Simulation summary

## ZnIn2O4 in Fd-3m, cubic, at the lattice parameters of ZnGa2O4
GGA-PBEsol results
remark: doubtful
m_h* (harmonic average over directions): 1.464 m_0

## LuBiAl2O6 in P4/mmm
GGA-PBE results
remark: doubtful
m_h* (harmonic average over directions): 1.077 m_0

## ordered Mg0.5Cd0.5S in R-3m, rhombohedral, ε_biax = -1.5% in the (0001) plane
LDA results
m_h* (harmonic average over directions): 0.674 m_0
strain energy: 4.124 meV/atom
average of the two in-plane principal stresses (tension taken as positive): -2.451 GPa

## Mg2GeO4 in P-3m1, trigonal
r²SCAN results
m_h* (harmonic average over directions): 4.696 m_0

## Zn6S3SeTe2 in P3m1, trigonal
GGA-PBEsol results
m_h* (harmonic average over directions): 0.283 m_0

## ordered Zr0.25Ti0.75O2 in Cm, monoclinic
GGA-PBEsol results
m_h* (harmonic average over directions): 2.748 m_0

## ordered Si0.25Ge0.75O2 in C2, monoclinic, -2% [010] uniaxial strain
GGA-PBEsol results
m_h* (harmonic average over directions): 2.687 m_0
strain energy: 0.899 meV/atom
tension-positive uniaxial stress: -0.701 GPa

## InAl2As3 in P3m1
PBEsol+D3 results
m_h* (harmonic average over directions): 0.172 m_0

## RbNaLi2O2 in Pmn21, +1.2% uniaxial strain along [001]
r²SCAN results
m_h* (harmonic average over directions): 2.187 m_0

## ordered In0.5Ga0.375Al0.125N in P-4, tetragonal, ε_biax = +2% in the (001) plane
GGA-PBEsol results
m_h* (harmonic average over directions): 0.204 m_0
strain energy: 5.620 meV/atom
average of the two in-plane principal stresses (tension taken as positive): 3.403 GPa

## InBAl2As4 in Pm, monoclinic, -1.6% [100] uniaxial strain
GGA-PBEsol results
m_h* (harmonic average over directions): 0.173 m_0

## InAu7O4 in C2/m, monoclinic
revPBE results
remark: doubtful
m_h* (harmonic average over directions): 1.031 m_0

## Sn2ZnO3 in Cmm2, orthorhombic
r²SCAN+D3(BJ) results
m_h* (harmonic average over directions): 0.390 m_0

## PbMgSeTe in P3m1, trigonal, at a pressure of 1.5 GPa
LDA results
m_h* (harmonic average over directions): 0.359 m_0

## GeC in R-3m, rhombohedral, at a pressure of 1.5 GPa
PBE+D3(BJ) results
m_h* (harmonic average over directions): 0.765 m_0

## beta-tridymite SiO2, +2.4% [11-20] uniaxial strain
LDA results
remark: doubtful
m_h* (harmonic average over directions): 1.532 m_0